Computed values

At the PBEsol level, the Sb_Zr defect in a sheet of ZrNbSe4 (1 in 6) shows a work function of 5.30 eV.

At the r2SCAN level, the (110) surface of Ti2V2Ir [I4/mmm] (4.3 Å film) shows a work function of 4.32 eV.

According to optPBE-vdW, the (010) surface of Sc3Rh [Pnma] (8.4 Å film) has a work function of 3.14 eV.

According to optPBE-vdW, the (10-10) surface of Hf3Pt2NiAl3 [P-62m] (18.3 Å film) has a work function of 4.25 eV.

At the TASK level, a sheet of NbPtS2Se2 [Pm] (3 layers) (remark: doubtful) shows a work function of 5.02 eV.

At the LDA level, the Nb6WMo5(001) surface [Immm] (20.3 Å film) shows a work function of 4.34 eV.

At the PBEsol level, the V2Mn3Al(110) surface [P4/mmm] (8.1 Å film) (remark: doubtful) shows a work function of 4.87 eV.

At the BLYP level, the LaScAl2(110) surface [P4/mmm] (12.5 Å film) shows a work function of 2.93 eV.

At the PBEsol level, the Sr2Pd(101) surface [I4/mcm] (7.6 Å film) (remark: doubtful: the cell's symmetry or starting geometry may have kept it from a lower structure) shows a work function of 2.71 eV.

At the HSE06 level, the CuIn5(100) surface [I4/mcm] (3.5 Å film) (remark: doubtful) shows a work function of 3.98 eV.

According to rev-vdW-DF2, the (100) surface of Y2Ag2Sn [P4/mbm] (15.2 Å film) has a work function of 3.44 eV.

According to PBEsol, a (110) film of K2CuO2 (about 11 Å thick (on the ordered crystal's own axes), with Co for the outermost Cu) has a work function of 3.92 eV.

At the HSE06 level, the Ti5WGe2Si2(100) surface [Cmmm] (5.3 Å film) shows a work function of 3.89 eV.

At the PBEsol level, a (110)-oriented film of YAuCuIn (about 10 Å thick, with Ag for the outermost Au) shows a work function of 3.91 eV.

According to PBEsol, the MgIrRhAl(110) surface [F-43m] (8.5 Å film) has a work function of 4.55 eV.

According to HSE06, the (110) surface of Pd5Ag2 [C2/c] (9.0 Å film) has a work function of 4.66 eV.

At the LDA level, the TiAlV2C4(010) surface [C2/m] (7.4 Å film) shows a work function of 4.67 eV.

According to AM05, the YHfNi2Al4(010) surface [Amm2] (8.1 Å film) has a work function of 3.77 eV.

At the HSE06 level, the TiCrC(11-20) surface [R3m] (10.3 Å film) shows a work function of 3.21 eV.

At the LDA level, the RuIrCuAl(110) surface [P4mm] (10.1 Å film) shows a work function of 4.93 eV.

According to r2SCAN, the (11-20) surface of RhCo3Ni2 [P3m1] (3.8 Å film) has a work function of 4.44 eV.

At the r2SCAN+D3(BJ) level, the V2MoSi(110) surface [Ama2] (5.8 Å film) shows a work function of 4.07 eV.

According to r2SCAN, a (0001)-oriented film of Cu2Sn3 (about 8 Å thick, with Ag for the outermost Cu) has a work function of 3.83 eV.

At the r2SCAN level, the Pd5Sn(10-10) surface [R32] (6.9 Å film) shows a work function of 4.69 eV.

At the HSE03 level, a (10-11)-oriented film of Zr3O2 (about 12 Å thick, with Hf for the outermost Zr) (remark: doubtful: this k-mesh is coarse for a metal) shows a work function of 2.96 eV.

According to PBEsol, the U2TlSe6(100) surface [Immm] (5.9 Å film) has a work function of 4.05 eV.

At the LDA level, the MgLaNi2P2(11-20) surface [P-3m1] (7.9 Å film) shows a work function of 3.91 eV.

At the WC level, the V4AuAsN2(11-20) surface [P-6m2] (7.5 Å film) shows a work function of 4.15 eV.

At the LDA level, the LaCuIrGe2(100) surface [I-4m2] (6.3 Å film) shows a work function of 3.89 eV.

According to PBEsol, the Mg5LaAg4(101) surface [P4/mmm] (9.7 Å film) has a work function of 3.65 eV.

At the r2SCAN+D3(BJ) level, the Hf6In2S(111) surface [Fm-3m] (5.3 Å film) shows a work function of 4.21 eV.

According to WC, the La3Cu(100) surface [Pnma] (7.0 Å film) has a work function of 2.10 eV.